Computed values

## Co(acac)3 adsorbed on Co/Si-terminated CoSi(100) precovered with 15.4 Si per nm², 1.56 nm² cell, acac: acetylacetonate
r2SCAN+rVV10//rev-vdW-DF2 results
remark: the same calculation in rev-vdW-DF2 missed its lab check on clean surfaces; the surface itself rearranges; the energy of spin polarization is rev-vdW-DF2's; the layer is metastable; the slab's lower magnetic state isn't used
adsorption energy E_ads (negative = bound): -1.17 eV
adsorption energy relative to that on the clean surface (positive = destabilized): 1.38 eV

## BMe3 adsorbed on fluorinated α-Al2O3(0001), with 15.3 bridging F per nm², associative (non-dissociative) adsorption at 0.73 nm⁻²
RPBE-D3//r2SCAN+rVV10 results
remark: not checked against measurements
adsorption energy (negative if bound): -0.32 eV